DFT results

With HSE12, we obtain for the (100) face of barium iron rhodium arsenide (BaFeRhAs₂) [I4̄m2] (7.9 Å slab) a computed band gap of 0.00 eV. Calculations on a neutral Te vacancy in a sheet of InSiTe₃ (supercell size: 30 atoms) with DFT-HSE06 (remark: doubtful) yield an electron affinity of 4.10 eV. Calculations on Ag on the Rh site in Mg₃Rh₂PdIn₃ intermetallic [P6̄2m] (site fraction 1/6) with DFT-r2SCAN yield a substitution energy of 0.91 eV. With DFT (LDA), we obtain for the (100) face of BaAgBi intermetallic [P4/nmm] (12.4 Å slab) a work function of 3.02 eV.